Calculated properties

gas-phase ion-pair formation e⁻ + MnCp(CO)(NCMe) → MnCp(NCMe)⁻ + CO⁺ + e⁻, NCMe: acetonitrile | PBE0-D3(BJ)//ωB97X-D3(BJ) (remark: not checked against measurements; a ground state's spin is unsure) | thermochemical reaction threshold ΔE(0 K): 14.32 eV
gas-phase dissociative ionization e⁻ + ScCp2Br → ScCp2⁺ + Br + 2 e⁻ | B2GP-PLYP-D3(BJ)//ωB97X-D3(BJ) (remark: not checked against measurements) | thermochemical reaction threshold ΔE(0 K): 9.60 eV
gas-phase dissociative electron attachment e⁻ + Fe(iPr-amd)2 → Fe(iPr-amd) + iPr-amd⁻, iPr-amd: N,N'-diisopropylacetamidinato | r2SCAN-D4//ωB97X-D3(BJ) (remark: not checked against measurements; a ground state's spin is unsure) | thermochemical reaction threshold ΔE(0 K): 2.36 eV
the gas-phase ion-pair formation e⁻ + InBr3(OMe2) → InBr3⁻ + Me2O⁺ + e⁻ | CCSD(T)//ωB97X-D3(BJ) (remark: not checked against measurements) | thermochemical reaction threshold ΔE(0 K): 8.51 eV
gas-phase dissociative electron attachment e⁻ + NiMe2(cod) → NiMe(cod) + CH3⁻, cod: 1,5-cyclooctadiene | r2SCAN-D4//ωB97X-D3(BJ) (remark: not checked against measurements) | thermochemical reaction threshold ΔE(0 K): 2.14 eV
gas-phase dissociative ionization e⁻ + Htriaz → CH3CHNNNHCH(CH3)2 + CH3⁺ + 2 e⁻, parent molecule: 1,3-diisopropyltriazene | CCSD(T)//ωB97X-D3(BJ) | thermochemical reaction threshold ΔE(0 K): 12.83 eV
gas-phase dissociative electron attachment e⁻ + Ru(NH2)(hfac)(CO)2 → Ru(NH2)(hfac)(CO)⁻ + CO, hfac: hexafluoroacetylacetonato | r2SCAN-D4//ωB97X-D3(BJ) (remark: not checked against measurements) | thermochemical reaction threshold ΔE(0 K): -0.66 eV
the gas-phase dissociative ionization e⁻ + YCp2H → YCpH⁺ + Cp + 2 e⁻ | r2SCAN-D4//ωB97X-D3(BJ) (remark: not checked against measurements) | thermochemical reaction threshold ΔE(0 K): 9.84 eV
the gas-phase ion-pair formation e⁻ + SnH3(NMe2) → SnH3⁻ + NMe2⁺ (rearranged) + e⁻ | r2SCAN-D4//ωB97X-D3(BJ) (remark: not checked against measurements) | thermochemical reaction threshold ΔE(0 K): 6.40 eV
gas-phase dissociative ionization e⁻ + MnCp(CO)2(PF3) → MnCp(CO)(PF3)⁺ + CO + 2 e⁻ | r2SCAN-D4//ωB97X-D3(BJ) (remark: not checked against measurements; the double hybrid and the other functionals disagree; a ground state's spin is unsure) | thermochemical reaction threshold ΔE(0 K): 9.59 eV
gas-phase DEA reaction TaF5(OH2) + e⁻ → TaF4(OH2) + F⁻ | CCSD(T)//ωB97X-D3(BJ) (remark: not checked against measurements) | thermochemical reaction threshold ΔE(0 K): 2.95 eV
gas-phase dissociative ionization e⁻ + GeH(OMe)3 → GeH(OMe)2 + OCH3⁺ (rearranged) + 2 e⁻ | CCSD(T)//ωB97X-D3(BJ) (remark: not checked against measurements) | thermochemical reaction threshold ΔE(0 K): 11.20 eV
gas-phase dissociative electron attachment e⁻ + SbCl3(NHMe2) → SbCl2(NHMe2)⁻ + Cl | B2GP-PLYP-D3(BJ)//ωB97X-D3(BJ) (remark: not checked against measurements) | thermochemical reaction threshold ΔE(0 K): 1.62 eV
the gas-phase dissociative electron attachment e⁻ + Cu(acac)(PMe3) → Cu(PMe3) + acac⁻, acac: acetylacetonato | B2GP-PLYP-D3(BJ)//ωB97X-D3(BJ) (remark: not checked against measurements) | thermochemical reaction threshold ΔE(0 K): 1.77 eV
gas-phase dissociative ionization e⁻ + InMe2(SiCl3) → InMe2 + SiCl3⁺ + 2 e⁻ | CCSD(T)//ωB97X-D3(BJ) (remark: not checked against measurements) | thermochemical reaction threshold ΔE(0 K): 10.68 eV
gas-phase dissociative electron attachment e⁻ + Nb(O)Et3 → Nb(O)Et2⁻ (rearranged) + C2H5 | ωB97M-V//ωB97X-D3(BJ) (remark: not checked against measurements; a ground state's spin is unsure) | thermochemical reaction threshold ΔE(0 K): 1.94 eV
the gas-phase dissociative electron attachment e⁻ + Ni(OH)(hfac) → Ni(hfac)⁻ + OH, hfac: hexafluoroacetylacetonato | ωB97M-V//ωB97X-D3(BJ) (remark: not checked against measurements; the double hybrid and the other functionals disagree; a ground state's spin is unsure) | thermochemical reaction threshold ΔE(0 K): 1.92 eV
gas-phase dissociative ionization e⁻ + Hf(NMe2)(OH)3 → Hf(OH)3 + NMe2⁺ (rearranged) + 2 e⁻ | B2GP-PLYP-D3(BJ)//ωB97X-D3(BJ) (remark: not checked against measurements) | thermochemical reaction threshold ΔE(0 K): 9.76 eV
gas-phase ion-pair production with cation rearrangement (e⁻ + MgH(NiPr2) → Mg(NiPr2)⁺ + H⁻ + e⁻) | CCSD(T)//ωB97X-D3(BJ) (remark: not checked against measurements) | thermochemical reaction threshold ΔE(0 K): 8.74 eV
the gas-phase ion-pair formation e⁻ + SbCl3(SMe2) → SbCl2(SMe2)⁺ + Cl⁻ + e⁻ | CCSD(T)//ωB97X-D3(BJ) (remark: not checked against measurements) | thermochemical reaction threshold ΔE(0 K): 6.22 eV
gas-phase ion-pair formation e⁻ + SeMe(OSiMe3) → Se(OSiMe3)⁻ + CH3⁺ + e⁻ | r2SCAN-D4//ωB97X-D3(BJ) (remark: not checked against measurements) | thermochemical reaction threshold ΔE(0 K): 10.58 eV
gas-phase dissociative electron attachment e⁻ + Cu(acac)(PMe3) → Cu(acac)⁻ + PMe3, acac: acetylacetonato | PBE0-D3(BJ)//ωB97X-D3(BJ) (remark: not checked against measurements) | thermochemical reaction threshold ΔE(0 K): 1.46 eV
gas-phase dissociative ionization e⁻ + Mo(NtBu)Me → Mo(NtBu)⁺ + CH3 + 2 e⁻ | CCSD(T)//ωB97X-D3(BJ) (remark: not checked against measurements; some of this molecule's thresholds have a large triples correction) | thermochemical reaction threshold ΔE(0 K): 8.79 eV
gas-phase dissociative electron attachment e⁻ + PtCl2(PMe3) → PtCl(PMe3) + Cl⁻ | B2GP-PLYP-D3(BJ)//ωB97X-D3(BJ) (remark: not checked against measurements; includes a large, rough spin-orbit shift) | thermochemical reaction threshold ΔE(0 K): 0.03 eV
gas-phase dissociative electron attachment e⁻ + Zr(NHMe)(NMe2)3 → Zr(NMe2)3⁻ + NHMe | r2SCAN-D4//ωB97X-D3(BJ) (remark: not checked against measurements) | thermochemical reaction threshold ΔE(0 K): 3.65 eV
gas-phase dissociative electron attachment e⁻ + Ti(NMe2)3(SMe) → Ti(NMe2)3 + SMe⁻ | ωB97M-V//ωB97X-D3(BJ) (remark: not checked against measurements) | thermochemical reaction threshold ΔE(0 K): 1.44 eV
gas-phase ion-pair formation e⁻ + SbCl2(NEtMe) → SbCl2⁻ + NEtMe⁺ (rearranged) + e⁻ | B2GP-PLYP-D3(BJ)//ωB97X-D3(BJ) (remark: not checked against measurements; a ground state's spin is unsure) | thermochemical reaction threshold ΔE(0 K): 5.78 eV
gas-phase dissociative ionization e⁻ + B(CH2SiMe3)Cl2 → BCl2⁺ + CH2SiMe3 + 2 e⁻ | CCSD(T)//ωB97X-D3(BJ) (remark: not checked against measurements) | thermochemical reaction threshold ΔE(0 K): 11.98 eV
gas-phase dissociative ionization e⁻ + Te(NEt2)(OH) → Te(OH) + NEt2⁺ (rearranged) + 2 e⁻ | PBE0-D3(BJ)//ωB97X-D3(BJ) (remark: not checked against measurements) | thermochemical reaction threshold ΔE(0 K): 7.06 eV
gas-phase dissociative ionization e⁻ + Cu(acac)(thf) → Cu(thf) + acac⁺ (rearranged) + 2 e⁻, acac: acetylacetonato, thf: tetrahydrofuran | PBE0-D3(BJ)//ωB97X-D3(BJ) (remark: not checked against measurements) | thermochemical reaction threshold ΔE(0 K): 12.20 eV
gas-phase dissociative ionization e⁻ + Pt(MeCp) → Pt + MeCp⁺ + 2 e⁻ | CCSD(T)//ωB97X-D3(BJ) (remark: not checked against measurements; a ground state's spin is unsure) | thermochemical reaction threshold ΔE(0 K): 10.78 eV
gas-phase dissociative electron attachment e⁻ + Ge(hmds)2 → Ge(hmds)⁻ + hmds, hmds: bis(trimethylsilyl)amido | r2SCAN-D4//ωB97X-D3(BJ) (remark: not checked against measurements) | thermochemical reaction threshold ΔE(0 K): 2.36 eV